Pt3Au2Cu4 in C2/m, neutral Pt_{Cu} (next to 3 Au, 3 Cu and 6 Pt), 36-atom supercell
functional: r2SCAN+SOC
density of states within about 0.4 eV of the Fermi level: 0.470 states/eV per atom

A15 V3Ge in Pm-3n, Sb substituting for Ge, 1 in 8
functional: r2SCAN+SOC
density of states within about 0.4 eV of the Fermi level: 1.137 states/eV per atom

ordered PtSe1.5S0.5 in P-3m1
functional: rev-vdW-DF2
density of states within about 0.4 eV of the Fermi level: 0.258 states/eV per atom
energy of mixing from PtS2 and PtSe2 in the P-3m1 structure: 5.941 meV/atom

ordered La3In0.75Al0.25 in P4/mmm
functional: GGA-PBEsol
density of states within about 0.4 eV of the Fermi level: 1.210 states/eV per atom